monoclinic CdAg$_4$Ge$_2$S$_7$ (010) surface (space group Cc); DFT (r2SCAN) (remark: perhaps lowered by a distortion); E$_{surf}$ 0.41 J/m2
rhombohedral FeCuO$_3$ (space group R$\bar{3}$); r²SCAN+U; site magnetic moment (max.) 3.82 μB; saturation magnetization 0.72 T; magnetic energy difference ΔE = E$_{other}$ − E$_{FM}$ (lowest-energy other order) -259 meV per magnetic atom
orthorhombic BeSr$_2$O$_3$ (100) surface (space group Cmce); DFT (r2SCAN); E$_{surf}$ 0.94 J/m2
BaBAsO5 (space group P3121); diffusion Monte Carlo on cohesion (with LDA's fixed nodes); atomisation energy per atom calculated with diffusion QMC 5.54 eV/atom